DFT results

Calculations on B<sub>4</sub>PAs<sub>2</sub>Sb (Pmm2, no. 25) (-0.5% biaxial strain in the (100) plane) with r2SCAN (remark: without LO-TO splitting) yield a highest zone-center phonon of 738 cm⁻¹.
With r²SCAN+D4, we obtain for AgAlS<sub>2</sub> (R-3m, no. 166) (remark: without LO-TO splitting) a highest zone-center phonon of 470 cm⁻¹.
With PET-OMAD-S+D3(BJ) (machine-learned potential), we obtain for CdI2-type HfSe<sub>2</sub> (-1.6% uniaxial strain along [11-20]) (remark: without LO-TO splitting) a highest zone-center phonon of 227 cm⁻¹.
Calculations on BaRh<sub>2</sub>GeAs (I4mm, no. 107) (+3% biaxial strain in the (001) plane) with r2SCAN (remark: without LO-TO splitting) yield a highest zone-center phonon of 236 cm⁻¹.
With PBEsol, we obtain for MgAgAs-type TiPtGe (+0.75% uniaxial strain along [110]) (remark: without LO-TO splitting) a highest zone-center phonon of 247 cm⁻¹.
Calculations on PdIn<sub>2</sub> (Fm-3m, no. 225) with LDA (remark: without LO-TO splitting) yield a highest zone-center phonon of 162 cm⁻¹.
With HSE06, we obtain for BaNi2Ge2O7 (I4/mmm) (remark: not the ground state; without LO-TO splitting) a highest zone-center phonon of 721 cm⁻¹.
Calculations on ordered In<sub>1.5</sub>Al<sub>0.5</sub>S<sub>3</sub> (Cm, no. 8) with rVV10 (remark: without LO-TO splitting) yield a highest zone-center phonon of 509 cm⁻¹.
With PET-OMat-S (machine-learned potential), we obtain for ordered Mg<sub>0.25</sub>Hg<sub>0.25</sub>Zn<sub>0.5</sub>Se (P-4m2, no. 115) (-1.5% biaxial strain in the (001) plane) (remark: without LO-TO splitting) a highest zone-center phonon of 313 cm⁻¹.
Calculations on Hf<sub>2</sub>TaSe<sub>4</sub>Te<sub>2</sub> (P3m1, no. 156) with HSE06+D3(BJ) (remark: without LO-TO splitting) yield a highest zone-center phonon of 249 cm⁻¹.
With PBEsol, we obtain for CuPS<sub>3</sub> (P4<sub>2</sub>/mnm, no. 136) (+3.6% uniaxial strain along [001]) (remark: without LO-TO splitting) a highest zone-center phonon of 554 cm⁻¹.
With PBEsol, we obtain for Lu<sub>4</sub>Au<sub>3</sub>Li (P4/mmm, no. 123) (remark: without LO-TO splitting) a highest zone-center phonon of 346 cm⁻¹.
Calculations on PbBrI (P2<sub>1</sub>/m, no. 11) (+2% biaxial strain in the (100) plane, other dimensions held) with rVV10 (remark: without LO-TO splitting) yield a highest zone-center phonon of 113 cm⁻¹.
With PBEsol, we obtain for ordered Sn<sub>0.5</sub>Ge<sub>2.5</sub>C (Cmm2, no. 35) (at 4 GPa) (remark: doubtful: the cell's symmetry or starting geometry may have kept it from a lower structure; without LO-TO splitting) a highest zone-center phonon of 555 cm⁻¹.
Calculations on RaPbSe2 (R-3m) with PET-MAD-S 1.6 (machine-learned potential) (remark: without LO-TO splitting) yield a highest zone-center phonon of 145 cm⁻¹.
With PET-OMat-S (machine-learned potential), we obtain for YRhP (P-62m, no. 189) (remark: without LO-TO splitting) a highest zone-center phonon of 316 cm⁻¹.
With r2SCAN, we obtain for TaWSi<sub>2</sub>C<sub>4</sub> (P3m1, no. 156) (remark: without LO-TO splitting) a highest zone-center phonon of 827 cm⁻¹.
With r2SCAN, we obtain for Zn<sub>2</sub>SiO<sub>4</sub>-III (Pnma, no. 62) (+1% biaxial strain in the (010) plane, other dimensions held) (remark: without LO-TO splitting) a highest zone-center phonon of 1018 cm⁻¹.
With PET-OMat-S (machine-learned potential), we obtain for Hg2CdZnO4 (I-42m) (remark: without LO-TO splitting) a highest zone-center phonon of 465 cm⁻¹.
With PBEsol, we obtain for In7AlAs8 (R3m) (remark: without LO-TO splitting) a highest zone-center phonon of 349 cm⁻¹.
With PBEsol, we obtain for GaAl<sub>2</sub>P<sub>2</sub>As (P3m1, no. 156) (+1% uniaxial strain along [11-20]) (remark: without LO-TO splitting) a highest zone-center phonon of 431 cm⁻¹.
Calculations on Y<sub>3</sub>TaS<sub>7</sub> (Cmcm, no. 63) with PBEsol (remark: without LO-TO splitting) yield a highest zone-center phonon of 473 cm⁻¹.
Calculations on Ag<sub>2</sub>HgSnS<sub>4</sub> (I-42m, no. 121) with optB88-vdW (remark: without LO-TO splitting) yield a highest zone-center phonon of 302 cm⁻¹.
Calculations on RbCsS (F-43m) with PET-MAD-S 1.6 (machine-learned potential) (remark: without LO-TO splitting) yield a highest zone-center phonon of 138 cm⁻¹.